[r2SCAN+rVV10] GeSe in the amorphous state, reaction Ge-Se + NH3 → Ge-NH2 + H-Se of one molecule with one Ge-Se bond, at one 2.51 Å bond picked for a low product, with the attacked Ge bonded to 3 Se, and the leaving Se to 2 Ge at an angle of 101° to the bond (remark: this method missed its lab check on reaction energies; a learned potential made the glass; other bonds change too; the attacked bond doesn't fully break): E(product) − E(empty glass) − E(free molecule) = 0.61 eV
[ωB97M-V//ωB97X-D3(BJ)] gaseous CoCp(CO)(NMe3), name: carbonyl(cyclopentadienyl)(trimethylamine)cobalt (remark: not checked against measurements; spin-contaminated): VDE (anion optimizes to a loose complex of fragments) = 1.42 eV
[RPBE on r2SCAN+rVV10 geometries] ferroelectric Pca2_1 ZrO2(001) film sandwiched between W(110) electrodes under short-circuit conditions, 8 cation planes thick, bcc W strained to fit the film, abrupt single-domain model, polarization counted from cubic fluorite, with 1/2 O removed for each outermost cation at its top interface, polarized away from the top interface (remark: the same calculation in HSE06 missed its lab check): conduction-band offset from the electrode Fermi level (P away from the interface) = 1.20 eV, E_C − E_F at the interface that the polarisation points towards = 1.68 eV, Φ_p (P pointing away from the interface) = 2.75 eV, p-type SBH (polarization into the interface) = 2.27 eV
[r2SCAN meta-GGA] amorphous Ga-Zn oxide (Ga:Zn = 1:1), O atom (bonded to 1 Ga and 3 Zn; 3.57 Å from the defect) at an O vacancy holding one H (charge -1; as H on metal; the missing O was bonded to 1 Ga and 3 Zn; nearest metals Zn at 1.7 Å, Zn at 1.9 Å, Ga at 2.2 Å, Zn at 2.6 Å and Ga at 3.2 Å) (remark: not checked against measurements; a learned potential made the glass; metals trap two of the electrons; without the cell's charged background, about 0.2 eV higher per unit of positive charge; with the core hole its sign may differ): initial-state oxygen 1s core-electron binding energy minus its mean value in the film without defects = -0.30 eV, initial-state ΔBE(O 1s) vs. the same atom without the defect = -0.45 eV
[r2SCAN+rVV10] H-terminated Ge(110) except at the reaction site, reaction Ga(CH3)2* + H* → GaCH3* + CH4(g) (elimination from an adsorbed fragment; the group's CH3 leaves with the other site's H) at two bonded surface atoms (Ge-Ga(CH3)2 and Ge-H), 1.36 nm² cell (remark: not checked against measurements): E_a = 1.81 eV, reverse reaction barrier relative to the adsorbed product state = 1.34 eV
[rev-vdW-DF2] MoCp2Cl2 adsorbed on Mo(110) precovered with 1.7 (Cp) per nm², 1.75 nm² cell (remark: this method missed its lab check on clean surfaces; an adsorbed state may be short-lived; it may split as it lands): shift in adsorption energy vs. the clean surface (positive if weaker) = 0.73 eV
[rev-vdW-DF2] the reaction Si3H8* + Cl* → SiH3SiH2SiH2* + HCl* on Si/Ti-terminated C54-TiSi2(131) (axes a < b < c) (remark: close to its periodic image, so may depend on the cell's size; a reactant or product has no intact minimum): stretched Si-H bond length in the TS geometry (bond breaking) = 2.33 Å, H···Cl distance in the TS geometry (bond making) = 1.52 Å, magnitude of the imaginary vibrational wavenumber at the saddle point, slab kept rigid = 520 1/cm, net Bader charge on the adsorbate in the activated complex = -1.54 e, ZPVE correction to the forward barrier height = -0.09 eV
[HSE06-D3(BJ)//r2SCAN+rVV10] 6-coordinate surface site on α-AlF3(01-12), reaction Al* + 3 F* + 3 CH3COOH(g) → Al vacancy + Al(CH3COO)3(g) + 3 HF(g) at a top Al atom (originally bonded to 6 F), 1.92 nm² cell (remark: r2SCAN+rVV10 missed its lab check on which materials etch): overall energy of reaction per atom etched = 4.89 eV
[ωB97X-D3(BJ)] gaseous GeCl3(hfac)⁺, doublet, cation of: trichloro(hexafluoroacetylacetonato)germane: spin population on the hfacac ligand (Hirshfeld) = 0.98
[r2SCAN on HSE06 geometries] HfZrO4 (Pc), C on O's site next to F on O's site, polar orthorhombic phase, Hf and Zr in alternate (001) planes, charge -2, spin 1/2, on the O site with 1 Hf and 2 Zr at a mean 2.11 Å and the O site with 2 Hf and 2 Zr at a mean 2.19 Å, about C1 symmetry, nucleus: Hf with 7 O at 2.03 to 2.26 Å, 3.38 Å from the atom with the most spin (remark: hardly checked against measurements for such a metal; the isotropic part lacks core polarization): ¹⁷⁷Hf isotropic hyperfine parameter a_iso = 26.7 MHz, ¹⁷⁷Hf anisotropic hyperfine parameter b (A∥ = a + 2b) = -0.83 MHz
[harmonic transition-state theory on r2SCAN+rVV10//rev-vdW-DF2] reaction Al(C2H5)* → Al* + C2H5* on Al-terminated D023-ZrAl3(110) (remark: the same calculation in rev-vdW-DF2 missed its lab check on barriers): log10(k_f/s⁻¹) at 200 °C = 3.7, log10(k_f/s⁻¹) at 300 °C = 5.2, log10(k_f/s⁻¹) at 400 °C = 6.3, log10 of the reverse rate coefficient in s⁻¹ per surface site at 300 °C, for unit coverages of the reacting species = 6.8
[transition-state theory with Eckart tunneling on ωB97M-V//ωB97X-D3(BJ)] gas-phase conversion of WO(NH2)2F2 to WO(NH2)3F via protonolysis by NH3 with release of HF (remark: this method missed its lab check on rates): log10 of the reaction efficiency k/k_coll at 100 °C in the high-pressure limit = -10.2, log10 of the reaction efficiency k/k_coll at 200 °C in the high-pressure limit = -9.0, log10 of the reaction efficiency k/k_coll at 300 °C in the high-pressure limit = -8.2, log10 of the reaction efficiency k/k_coll at 400 °C in the high-pressure limit = -7.6
[DD-PBE0 on HSE06 geometries] β-Si3N4 (P63/m), C on Si's site next to Ti on Si's site, charge +1, spin 1/2, about C1 symmetry, nucleus: Si with 4 N at 1.72 to 1.73 Å, 1.72 Å from the atom with the most spin, the higher in isotropic coupling's size of 2 such: N↑ − N↓ in the atom's Voronoi cell = 0.008 electrons
[r2SCAN on HSE06 geometries] GaN, defect pair of a substitutional Mn impurity at the Ga site and a substitutional Sc impurity at the Ga site, charge +2, spin 1, about Cs symmetry, nucleus: Ga with 4 N at 1.92 to 2.04 Å, 3.18 Å from the atom with the most spin, mean of 2 alike (remark: the isotropic part lacks core polarization; in a test radical the isotropic part was over 25% off the all-electron value): gallium-69 contact hyperfine constant = 26.3 MHz, axial hyperfine coupling constant b of ⁶⁹Ga (with A∥ = a + 2b) = 2.29 MHz
[binary-encounter-Bethe (BEB) theory on G0W0 levels//ωB97X-D3(BJ)] gaseous TeI3, name: tellurium triiodide (remark: this method missed its lab check): peak electron-impact total ionization cross section (TICS) = 22.8 Å²
[r2SCAN meta-GGA] amorphous 2:1:3 indium-gallium-zinc oxide, In atom (with a share of the trapped electrons; neighbours O at 2.10, 2.16, 2.18 and 2.20 Å; nearest metal Zn at 3.10 Å; 1.94 Å from the defect) at an O vacancy (charge 0; the missing O was bonded to 3 In and 1 Zn; nearest metals Zn at 1.9 Å, In at 1.9 Å, In at 2.1 Å, In at 2.3 Å and Ga at 3.3 Å) (remark: such values missed their lab check, which had only other elements; a learned potential made the glass): indium-115 quadrupolar coupling C_Q = -137 MHz, η_Q = 0.78